Calculated properties

DFT (r2SCAN) predicts that beta′-MgAg has a density of states N(E) averaged over approximately EF ± 0.2 eV of 0.266 states/eV per atom and an avg. Fermi velocity vF of 13.29 10⁵ m/s.
DFT-PBE predicts that the (001) surface of Hf2NbN3 (Immm) (19.0 Å film) has a density of states N(E) averaged over approximately EF ± 0.2 eV of 0.412 states/eV per atom.